DFT results

Task: estimate the optB86b-vdW result for SnBiSbTe4 (R3m).
Answer: theoretical band gap 0.2 eV

Task: estimate the HSE06@PBE result for a nanosheet of HfPt2SSe5 (-2% uniaxial strain along the shortest lattice vector).
Answer: theoretical band gap 1.3 eV

Task: estimate the HSE06@PBE result for Sn2GeSiO8 (I-4).
Answer: theoretical band gap 3.4 eV

Q: What does DFT-LDA give for Pb2SnZrO6 (P4/mmm) (on the lattice of Pb2SnTiO6)?
A: The theoretical band gap is 2.4 eV.

Q: What does DFT (PBEsol) give for ordered Mg0.625Cd0.375S (P222) (ε_[100] = -1%, uniaxial)?
A: The theoretical band gap is 2.3 eV.

Q: What does r²SCAN+rVV10 give for HfSi3O8 (Immm) (on the lattice of GeSi3O8)?
A: The theoretical band gap is 4.5 eV.

Experiment gives unstrained TiO2 (phase not stated) a band gap of 3.05 eV (at T above 800 K).
Task: estimate the PBEsol0 result for TiO2 (P3221) (+1.5% biaxial strain in the (0001) plane).
Answer: theoretical band gap 5.7 eV

Q: What does HSEsol give for MnMoN2 (P-6m2)?
A: The theoretical band gap is 0.0 eV.

Q: What does PBE0@PBE give for Cs4HgP2 (R-3m)?
A: The theoretical band gap is 2.1 eV.

Q: What does DFT-LDA give for MgS (P63mc) (started as P63mc)?
A: The theoretical band gap is 3.4 eV.

Task: estimate the DFT (PBEsol) result for Sn2SiN4 (Fd-3m).
Answer: theoretical band gap 1.5 eV

Q: What does r2SCAN meta-GGA give for TlO4Cl (F-43m) (+2.25% biaxial strain in the (110) plane, other dimensions held)?
A: The theoretical band gap is 5.0 eV.